Simulation summary

Within WC, ordered PbTe0.5S0.5 (P4/mmm) is found to have a PbS–PbTe mixing energy (Fm-3m endmembers as reference) of 90.16 meV atom⁻¹.